DFT results

millerite (nickel monosulfide), neutral nickel self-interstitial (Niᵢ), supercell of 30 atoms, under nickel-rich conditions by SevenNet-l3i5 (machine-learned potential) -> formation energy E_f 0.4 eV
magnesium silicon arsenide (MgSiAs₂) (P3m1, #156), (112̄0) facet, t_film = 4.0 Å by PET-OMat-S (machine-learned potential) -> surface formation energy 0.3 J/m2
NiCuZn2 (Pmmm) by r2SCAN meta-GGA (remark: doubtful: it includes the strain energy of another functional's geometry) -> formation energy from the elements -0.2 eV atom⁻¹
RhPtO₄ (P3m1, #156), phosphorus at the oxygen position (P_O) (site 2 of 4), site fraction 1/16 by PBE+D3(BJ) -> a-axis length 3.127 Å, c 8.598 Å, mean dopant–neighbour distance over the 3 closest atoms 2.268 Å, change in average atomic volume 2.017 %
Al₅PAs₄ (I4̄, #82) by DFT (PBEsol) -> a-axis length 8.920 Å, c 5.642 Å
PdFe₃ (Fm3̄m, #225), (110) facet, t_film = 8.3 Å by rVV10 -> work function φ 5.0 eV
WMoSe₄ (Pmma, #51), atomically thin sheet, 2-layer-thick film by PBE+D3(BJ) -> cleavage energy 0.6 J/m2
In₅P₄As (R3m, #160), (112̄0) facet, t_film = 8.5 Å by DFT (PBEsol) (remark: doubtful: it includes the strain energy of another functional's geometry) -> surface formation energy 0.6 J/m2
gold (Au), (111) facet, t_film = 9.4 Å by r2SCAN+D3(BJ) -> theoretical VBM–CBM gap 0.0 eV; vs expt.: bulk Au (Fm-3m): band gap = 0 eV (a metal, no gap)
TaNbS₂Se₂ (P3m1, #156) by DFT (PBEsol) (remark: doubtful) -> electronic density of states near the Fermi level (within about 0.4 eV) 0.667 states/eV per atom
lead(II) fluoride (PbF₂) (P4₁2₁2, #92), (001) facet, t_film = 8.0 Å by r2SCAN meta-GGA -> surface formation energy 0.3 J/m2
Bi2Pd (I4/mmm), sheet, 4 layers by vdW-DF-cx -> electronic density of states near the Fermi level (within about 0.2 eV) 0.405 states/eV per atom
CuAu-ordered Ga₂PAs (P4̄m2, #115), neutral copper interstitial defect (Cuᵢ), pure-element reservoirs, 32-atom supercell by PBEsol+D3(BJ) (remark: doubtful: it includes the strain energy of another functional's geometry) -> formation energy E_f 2.2 eV
Y₂ScInN₄ (R3̄m, #166) by DFT-LDA -> C13 105.0 GPa, C33 357.0 GPa, C44 100.5 GPa, Hill-averaged Poisson ratio 0.253, speed of sound (longitudinal, polycrystalline) 7.348 km/s, transverse wave speed cT in a polycrystalline solid 4.225 km/s
IrPtSi2 (Pmn21), Ru substituting for Ir, 25% Ru by AM05 (remark: doubtful: the average over energy may be far from the value at the Fermi level itself, and can even change the other way) -> electronic density of states near the Fermi level (within about 0.4 eV) 0.187 states/eV per atom
Nb₃W₃C₅ (Cm, #8) by r2SCAN meta-GGA -> formation energy from the elements -0.3 eV atom⁻¹
TiSSe, neutral Se vacancy in a sheet, 36-atom cell by DFT (PBEsol) -> thickness d from the bottommost to the topmost atom 3.144 Å, average outward movement of the atoms coordinating the defect site 0.330 Å, maximum atomic displacement in the host lattice 0.335 Å
orthorhombic cesium lead tribromide (Pnma, #62) by SevenNet-0+D3(BJ) (machine-learned potential) -> formation energy from the elements -1.6 eV atom⁻¹
Sc₂BiSbSe₄Te₂ (P1, #1), phosphorus at the tellurium position (P_Te) (next to 2 Bi and 1 Sb), site fraction 1/6 by r2SCAN meta-GGA (remark: doubtful: it includes the strain energy of another functional's geometry) -> energy of substitution 0.9 eV
thortveitite-type magnesium pyroarsenate, (110) facet, t_film = 10.4 Å by r2SCAN meta-GGA -> ionisation energy 8.0 eV
LiAg2Ge, (110) film, about 9 Å thick, with In for the outermost Ag by DFT-LDA -> work function φ 3.9 eV
CdZnSeTe (P3m1, #156), (112̄0) facet, t_film = 8.7 Å by HSE06@PBE -> theoretical VBM–CBM gap 2.3 eV
W₂Mo₂GeSi₇ (Pm, #6), neutral germanium-on-molybdenum antisite (Ge_Mo) (site 2 of 2), 24-atom host supercell by DFT (PBEsol) -> electronic density of states near the Fermi level (within about 0.4 eV) 0.302 states/eV per atom
TiTaC₂ (R3̄m, #166), (112̄0) facet, t_film = 9.3 Å by DFT (PBEsol) -> avg. NN distance rNN 2.121 Å, geometric slab thickness excluding atomic radii 7.725 Å, shortest interatomic contact 2.044 Å